Crystal; System; Theory; Remark; Result
clean W(110); "reaction [C8H17S]* + Hf(NMe2)4 → NMe2* + [C8H17S]Hf(NMe2)3 (Hf(NMe2)4 = tetrakis(dimethylamido)hafnium) at a full inhibitor layer of 1-octanethiol (bound by OctSH → C8H17S* + ½ H2; 6.1 per nm²), A = 1.48 nm², P = 10 Pa"; transition-state theory on rev-vdW-DF2//r²SCAN+rVV10; "not checked against measurements; an inhibitor lifts off the surface, over an unknown barrier; from a constrained structure, not a true saddle; with estimated vibrations"; "Arrhenius activation energy of the reaction from the adsorbed state (250 °C) 10.70 eV; log10 of the rate constant of the reaction from the adsorbed state in s⁻¹ (250 °C) -94.6; log10 of the reaction probability per collision (250 °C) -110.6"
amine-functionalized monoclinic HfO2(001) bearing 3.8 bridging NH2 and 3.8 bridging OH groups per square nanometer; reaction O-H* + MoF6 → O-MoF5* + HF, A = 1.06 nm², P = 10 Pa; transition-state theory on rev-vdW-DF2//r²SCAN+rVV10; "this method missed its lab check on sticking probabilities; a lower path may exist; includes a surface proton's move; the slab has a lower form"; "Arrhenius activation energy of the reaction from the adsorbed state (250 °C) 0.69 eV; log10 of the rate constant of the reaction from the adsorbed state in s⁻¹ (250 °C) 6.6"